Simulation summary

Fr2TaOF5 (space group Cmc21) by r2SCAN+rVV10 => total magnetic moment per atom 0.00 μB per atom
EuOCl (space group R$\bar{3}$m) by DFT (r2SCAN) => ρ 5.37 g/cc, cohesive energy E$_c$ 4.97 eV/atom; vs measured: EuOCl (P4/nmm): density 6.42 g/cm³
TlTaWO$_6$ (space group Ima2), temperature: 1200 by PET-MAD, by heating in classical dynamics => transition temperature T$_{tr}$ for the first symmetry change of the mean structure (uMLIP molecular dynamics) 938 K
KHgScTe3 (space group R3m) by r2SCAN+rVV10 => ρ 5.59 g/cc, E$_{hull}$ (compound itself excluded from the hull) 36 meV atom⁻¹, cohesive energy E$_c$ 3.24 eV/atom